Within LDA, zirconium diselenide (ZrSe2) (Pa-3, #205) (remark: doubtful: it includes the strain energy of another functional's geometry) is found to have an energy per atom referenced to the P42/nmc structure of 43.55 meV atom⁻¹.
Within r2SCAN, germanium disulfide (GeS2) (Pa-3, #205) (remark: doubtful: it includes the strain energy of another functional's geometry) is found to have an energy per atom referenced to the P42/nmc structure of 419.8 meV atom⁻¹.
Within revPBE, anatase TiO2 (I41/amd) (remark: doubtful: it includes the strain energy of another functional's geometry) is found to have an energy per atom referenced to the P42/nmc structure of -163.3 meV atom⁻¹.
Within PET-OMAD-S (machine-learned potential), cubic zirconium dioxide (Fm-3m, #225) is found to have an energy per atom referenced to the P42/nmc structure of 21.35 meV atom⁻¹.
zirconium disulfide (ZrS2) (Fm-3m, #225) was studied in PET-OMAD-S (machine-learned potential), where its energy per atom referenced to the P42/nmc structure equals 28.62 meV atom⁻¹.